fcc Ir in Fm-3m, substitutional Ta atom by PBEsol (remark: this method missed its lab check) => trace of the relaxation volume tensor 2.7 Å^3, formation energy sensitivity to equibiaxial tensile strain in the (111) plane, ∂E<sub>form</sub>/∂ε -99 meV/%, strain derivative of the defect formation energy under uniaxial tension along [100] -29 meV/%
gaseous BHMeCl, name: chloro(methyl)borane by CCSD(T)//ωB97X-D3(BJ) => ionisation energy (vertical) 11.19 eV, adiabatic ionization potential 10.80 eV
substrate-free 1L black phosphorus (phosphorene) with one adsorbed O atom by dielectric-dependent range-separated hybrid r²SCAN => favored charge state with the Fermi energy at the gap centre 0.00 e, only stable defect charge 0.00 e
diamond cubic Si in Fd-3m, Se on Si's site next to interstitial N, charge +1, Cs symmetry, local vibrational mode: the highest of 3 by RPBE at r²SCAN's lattice => ω<sub>harm</sub> (64-site cell, 1 k-point) 1011 cm-1